AlGa$_6$InN$_8$ (P1) / WC (remark: doubtful: it includes the strain energy of another functional's geometry) / ΔE$_{mix}$ vs. Cm InGa$_3$N$_4$ and Cm AlGa$_3$N$_4$: -0.232 meV per atom